1. an isolated pair of neutral Cu and Ag atoms, lowest electronic state found, head-on collision, by centre-of-mass energy: scalar-relativistic MP2 (remark: not checked against measurements) r$_{min}$(E = 1 eV) 1.822 Å, r$_{min}$(E = 3 eV) 1.726 Å, r$_{min}$(E = 10 eV) 1.551 Å, r$_{min}$(E = 30 eV) 1.340 Å, r$_{min}$(E = 100 eV) 1.084 Å
2. an isolated pair of neutral B and Pd atoms, lowest electronic state found, head-on collision, by centre-of-mass energy: scalar-relativistic CCSD(T) (remark: not checked against measurements) r$_{min}$(E = 1 eV) 1.329 Å, r$_{min}$(E = 3 eV) 1.274 Å, r$_{min}$(E = 10 eV) 1.153 Å, r$_{min}$(E = 30 eV) 0.990 Å, r$_{min}$(E = 300 eV) 0.588 Å, r$_{min}$(E = 1000 eV) 0.3848 Å
3. an isolated pair of neutral Pt and Hg atoms, lowest electronic state found, head-on collision, by centre-of-mass energy: scalar-relativistic PBE0 (remark: not checked against measurements; lacks spin-orbit coupling, which matters here) r$_{min}$(E = 1 eV) 2.116 Å, r$_{min}$(E = 3 eV) 1.994 Å, r$_{min}$(E = 10 eV) 1.795 Å, r$_{min}$(E = 30 eV) 1.569 Å, r$_{min}$(E = 100 eV) 1.295 Å
4. pair of neutral Nb and Cs atoms in vacuum, lowest electronic state found, head-on collision, by centre-of-mass energy: scalar-relativistic Hartree-Fock (remark: not checked against measurements) r$_{min}$(E = 1000 eV) 0.714 Å, r$_{min}$(E = 3000 eV) 0.510 Å